Simulation summary

trigonal TiSiC2 (P3m1, trigonal), P3m1 ordered phase, 12% dissimilar pairs by PET-OMAD-S (machine-learned potential) → ΔE relative to the P63mc configuration -53.95 meV atom⁻¹
PbSiC2 (P3m1), P3m1 order with 25% unlike pairs by DFT-PBE → ΔE relative to the P63mc configuration 32.13 meV atom⁻¹
trigonal HgMgSe2 (P3m1, trigonal), P3m1 ordered phase, 25% dissimilar pairs by MS2 (remark: doubtful: it includes the strain energy of another functional's geometry) → ΔE relative to the P63mc configuration -2.003 meV atom⁻¹
trigonal TaSiC2 (P3m1, trigonal), P3m1 ordered phase, 38% dissimilar pairs by DFT-PBE (remark: doubtful: it includes the strain energy of another functional's geometry) → ΔE relative to the P63mc configuration -43.33 meV atom⁻¹
trigonal Ga2AlN3 (P3m1, trigonal), P3m1 ordered phase, 17% dissimilar pairs by SCAN (remark: doubtful: it includes the strain energy of another functional's geometry) → ΔE relative to the P63mc configuration -0.175 meV atom⁻¹
trigonal MgCdSe2 (P3m1, trigonal), P3m1 ordered phase, 38% dissimilar pairs by PET-OMat-S (machine-learned potential) → ΔE relative to the P63mc configuration -0.711 meV atom⁻¹
trigonal MgZn2O3 (P3m1, trigonal), P3m1 ordered phase, 33% dissimilar pairs by DFT-PBE → ΔE relative to the P63mc configuration -0.259 meV atom⁻¹